When MoNbO₆Sn (P4₂nm, tetragonal) is calculated with r²SCAN+U and HSE06 (remark: signs depend on the cell's orientation), the d15 is 5.7 pC/N, the d31 is 1.4 pC/N and the d33 is -0.9 pC/N.
We ran r2SCAN on Zn2SnSiN4 (Pmn21) (remark: signs depend on the cell's orientation) and found that its d15 is -4.5 pC/N, its d24 is -5.2 pC/N, its d31 is -1.8 pC/N, its d32 is -2.0 pC/N and its d33 is 3.5 pC/N.
We ran r²SCAN+rVV10 and r²SCAN on CaHAsO₄·2H₂O (Cc, monoclinic) (remark: signs depend on the cell's orientation) and found that its d11 is 1.1 pC/N, its d12 is -0.9 pC/N, its d13 is 0.9 pC/N, its d15 is 2.5 pC/N, its d24 is -0.8 pC/N and its d26 is -0.3 pC/N.
When CdC₇H₂O₆·3H₂O (P1, triclinic) is calculated with r2SCAN (remark: signs depend on the cell's orientation), the d21 is 2.5 pC/N, the d22 is 4.3 pC/N, the d23 is -5.0 pC/N, the d24 is 6.2 pC/N, the d25 is 1.1 pC/N and the d26 is 3.0 pC/N.
We ran r2SCAN on CaClHO (P6₃mc, hexagonal) (remark: signs depend on the cell's orientation) and found that its d15 is -8.9 pC/N, its d31 is 7.3 pC/N and its d33 is -22.9 pC/N.
When K₂O₁₂P₄Pb (I-4, tetragonal) is calculated with r2SCAN (remark: signs depend on the cell's orientation), the d14 is 6.4 pC/N, the d15 is 10.9 pC/N, the d31 is 7.4 pC/N and the d36 is 34.3 pC/N.
When La₃O₁₆V₄Y (C222, orthorhombic) is calculated with r2SCAN (remark: signs depend on the cell's orientation), the d14 is -0.7 pC/N, the d25 is 1.1 pC/N and the d36 is 1.0 pC/N.
We ran r2SCAN on SZn (P3m1, trigonal) (remark: signs depend on the cell's orientation) and found that its d15 is -3.0 pC/N, its d22 is 0.0 pC/N, its d31 is -0.9 pC/N and its d33 is 1.6 pC/N.
When CuGa5S8 (P-42m) is calculated with r2SCAN (remark: signs depend on the cell's orientation), the d14 is -3.0 pC/N and the d36 is -1.0 pC/N.
When BBaFO₃Zn (P-6, hexagonal) is calculated with r2SCAN (remark: signs depend on the cell's orientation), the d11 is 3.2 pC/N and the d22 is -0.3 pC/N.
When AsCa₂O₇P (Cm, monoclinic) is calculated with r2SCAN (remark: signs depend on the cell's orientation), the d11 is 5.1 pC/N, the d12 is 0.7 pC/N, the d13 is -1.7 pC/N, the d15 is -3.7 pC/N, the d24 is 8.5 pC/N and the d26 is -9.6 pC/N.
We ran r²SCAN+rVV10 and r²SCAN on BaOTeZn (P6₃mc, hexagonal) (remark: signs depend on the cell's orientation) and found that its d15 is 8.9 pC/N, its d31 is -0.1 pC/N and its d33 is 1.8 pC/N.
We ran r²SCAN and HSE06 on Gd₂Ge₂O₇ (P1, triclinic) (remark: signs depend on the cell's orientation) and found that its d11 is -3.2 pC/N, its d12 is -1.5 pC/N, its d13 is 5.1 pC/N, its d14 is -12.2 pC/N, its d15 is -19.5 pC/N and its d16 is -22.0 pC/N.
We ran r²SCAN+U and HSE06 on BaMo2O3(PO4)(P2O7) (Cc) (remark: signs depend on the cell's orientation) and found that its d31 is -0.1 pC/N, its d32 is -0.5 pC/N, its d33 is -0.2 pC/N and its d35 is 2.4 pC/N.
We ran r²SCAN+rVV10 and r²SCAN on InScTe₃ (Cmc2₁, orthorhombic) (remark: signs depend on the cell's orientation) and found that its d15 is 6.5 pC/N, its d24 is 8.5 pC/N, its d31 is 4.5 pC/N, its d32 is -0.5 pC/N and its d33 is 1.4 pC/N.
We ran r2SCAN on 14H-CSi (remark: signs depend on the cell's orientation) and found that its d15 is 0.2 pC/N, its d22 is 0.0 pC/N, its d31 is 0.0 pC/N and its d33 is 0.0 pC/N.
When ordered Mg₀.₇₅Cd₀.₂₅Te (P-4m2, tetragonal) is calculated with r²SCAN+rVV10 and r²SCAN (remark: signs depend on the cell's orientation), the d15 is -6.9 pC/N and the d31 is -3.8 pC/N.
We ran r2SCAN on Cl₂H₁₂Sr₇ (P-6, hexagonal) (remark: signs depend on the cell's orientation) and found that its d11 is 1.8 pC/N and its d22 is 1.1 pC/N.
We ran r²SCAN+rVV10 and r²SCAN on ordered Mg₀.₂₅Cd₀.₇₅Te (I-42m, tetragonal) (remark: signs depend on the cell's orientation) and found that its d14 is 5.7 pC/N and its d36 is 5.7 pC/N.
When Sc2AlMoO6 (R3) is calculated with r²SCAN+U and HSE06 (remark: signs depend on the cell's orientation), the d11 is -0.2 pC/N, the d14 is -0.9 pC/N, the d15 is -2.3 pC/N, the d22 is -1.2 pC/N, the d31 is -1.1 pC/N and the d33 is 4.6 pC/N.
We ran r²SCAN+rVV10 and r²SCAN on In₂Se₃ (I4₁md, tetragonal) (remark: signs depend on the cell's orientation) and found that its d15 is -11.2 pC/N, its d31 is -3.6 pC/N and its d33 is 5.2 pC/N.
We ran r²SCAN+rVV10 and r²SCAN on ZnIn2Te3Se (P1) (remark: signs depend on the cell's orientation) and found that its d31 is -2.4 pC/N, its d32 is 1.0 pC/N, its d33 is 1.0 pC/N, its d34 is -0.6 pC/N, its d35 is -0.4 pC/N and its d36 is -6.0 pC/N.
When Ag₃F₇Pd (Cm, monoclinic) is calculated with r2SCAN (remark: signs depend on the cell's orientation), the d31 is -8.0 pC/N, the d32 is 13.1 pC/N, the d33 is -9.3 pC/N and the d35 is 21.7 pC/N.
We ran r²SCAN+rVV10 and r²SCAN on CuGaSeTe (Cc, monoclinic) (remark: signs depend on the cell's orientation) and found that its d31 is 0.9 pC/N, its d32 is -0.7 pC/N, its d33 is 0.0 pC/N and its d35 is -0.2 pC/N.
We ran r2SCAN on SrCaB5O9Cl·H2O (P1) (remark: signs depend on the cell's orientation) and found that its d11 is -1.3 pC/N, its d12 is 0.5 pC/N, its d13 is -1.6 pC/N, its d14 is -5.6 pC/N, its d15 is -1.0 pC/N and its d16 is 1.8 pC/N.
When AgBO2 (I-42d) is calculated with r2SCAN (remark: signs depend on the cell's orientation), the d14 is -1.3 pC/N and the d36 is 1.8 pC/N.
We ran r²SCAN+rVV10 and r²SCAN on AgCu₂Se₄Ta (P-42m, tetragonal) (remark: signs depend on the cell's orientation) and found that its d14 is -5.8 pC/N and its d36 is -5.1 pC/N.
When ordered MgTe₀.₅Se₀.₅ (Cm, monoclinic) is calculated with r²SCAN+rVV10 and r²SCAN (remark: signs depend on the cell's orientation), the d31 is 2.1 pC/N, the d32 is -4.1 pC/N, the d33 is 2.1 pC/N and the d35 is -5.5 pC/N.
When half-Heusler RuSbV (F-43m, cubic) is calculated with r2SCAN (remark: signs depend on the cell's orientation), the d14 is -52.0 pC/N.
We ran r2SCAN on CdCu₂Se₄Si (I-42m, tetragonal) (remark: signs depend on the cell's orientation) and found that its d14 is -5.2 pC/N and its d36 is -2.0 pC/N.
We ran r2SCAN on Sr4Mg3F14 (P-62m) (remark: signs depend on the cell's orientation) and found that its d11 is -9.3 pC/N.
We ran r²SCAN and PBEsol+U on BiRuO4 (Pc) (remark: signs depend on the cell's orientation) and found that its d11 is 19.9 pC/N, its d12 is -5.8 pC/N, its d13 is -6.3 pC/N, its d15 is 13.2 pC/N, its d24 is 23.1 pC/N and its d26 is 91.5 pC/N.